First-principles data

[LDA] Al3CoTi4(010) slab (Cm), film thickness 4.5 Å (remark: doubtful): work function = 3.33 eV
[HSEsol] Ca2Cu2Ga (C2/c), (010) surface, 5.6 Å film: work function = 2.93 eV
[HSE06] Ag4Al(100) slab (I4/m), film thickness 9.5 Å: work function = 3.88 eV
[PBEsol] CaCoGa4(001) slab (Pmma), film thickness 13.5 Å: work function = 3.21 eV
[PBEsol] CaHg2 (P6/mmm), (11-20) surface, 12.2 Å film: work function = 3.93 eV
[PBEsol] B2CRh2Y(100) slab (I4/mmm), film thickness 9.4 Å: work function = 4.34 eV
[r2SCAN] AuMn2Zr3(110) slab (P4/mmm), film thickness 8.9 Å (remark: doubtful): work function = 3.83 eV
[PBEsol] CaCu4Zn2, (101) film, about 8 Å thick (on the ordered crystal's own axes): work function = 4.46 eV
[PBEsol] AlInZr2(100) slab (I-4m2), film thickness 8.3 Å: work function = 3.80 eV
[N12] Pt2Si2Zn(110) slab (C2/m), film thickness 12.4 Å (remark: doubtful: the cells may differ in a second way, such as a distortion that only some of them made, so their differences needn't come from the stated change): work function = 4.55 eV
[AM05] Ag3Mg4Pd2(10-10) slab (P-3m1), film thickness 7.8 Å: work function = 3.64 eV
[HSE06] Y3RhPd2InSn2 (Amm2), (010) surface, 13.3 Å film: work function = 3.34 eV
[PBEsol] AuC2SiV4(11-20) slab (P-6m2), film thickness 4.4 Å: work function = 4.22 eV
[PBEsol] Mo4PtTa5(110) slab (P4/mmm), film thickness 6.8 Å: work function = 4.76 eV
[HSEsol] N5Nb3Ti2(010) slab (C2/m), film thickness 8.6 Å: work function = 2.74 eV
[PBEsol] Ta5Mo2 (C2/m), (001) surface, 14.3 Å film: work function = 3.84 eV
[vdW-DF3-opt1] NbTi8(110) slab (I4/mmm), film thickness 18.4 Å: work function = 4.34 eV
[LDA] Ti3Sb (I4/mcm), (101) surface, 9.3 Å film: work function = 3.46 eV
[PBEsol] Co2P2O7 (cobalt pyrophosphate) (C2/m), (110) surface plane, film thickness 5.0 Å: work function = 5.58 eV
[r2SCAN] LaSeSn(100) slab (P4/nmm), film thickness 12.5 Å: work function = 3.88 eV
[PBEsol] BaCaGe(100) slab (Pnma), film thickness 12.7 Å (remark: doubtful): work function = 3.60 eV
[HSE06] Ta2W2MoS10, neutral Ta vacancy (site 1 of 2) in a sheet, 30-atom cell: work function = 5.87 eV
[r2SCAN] AgMg2Y(110) slab (F-43m), film thickness 12.4 Å: work function = 3.50 eV
[rev-vdW-DF2] Mg4YPt5 (P4/mmm), (110) surface, 9.4 Å film: work function = 4.32 eV
[r2SCAN] beta-USi2 (P6/mmm), (11-20) surface, 8.0 Å film (remark: doubtful): work function = 3.76 eV; vs experiment: USi2 (phase not stated): work function = 3 eV (thermionic emission)
[r2SCAN+D3(BJ)-ATM] Mo2Nb2S10W (Cm), free-standing 2D crystal, 1 monolayer: work function = 6.04 eV
[EV93] TaPt5 (Cmmm), (100) surface, 9.8 Å film: work function = 4.47 eV
[r2SCAN] AuInLaPd(11-20) slab (R3m), film thickness 7.1 Å: work function = 3.16 eV
[PBEsol] AlAu2Zn2, slab cut parallel to the (010) plane, about 14 Å thick, orientation given in the ordered crystal's axes, with palladium in place of the outermost gold (remark: doubtful: the cells may differ in a second way, such as a distortion that only some of them made, so their differences needn't come from the stated change): work function = 4.52 eV
[PBEsol] CoFe5Mn2(11-20) slab (R3m), film thickness 4.8 Å (remark: doubtful): work function = 4.24 eV
[r2SCAN+SOC] YbB12 (Fm-3m), (001) surface, 11.2 Å film: work function = 5.16 eV; vs experiment: YbB12 (phase not stated): work function = 4.2 eV (compact sample, effective value at 1900 K, thermionic emission)
[MS0] Au5LaY4, slab cut parallel to the (110) plane, ~10 Å thick, outermost Au replaced by Ag: work function = 3.21 eV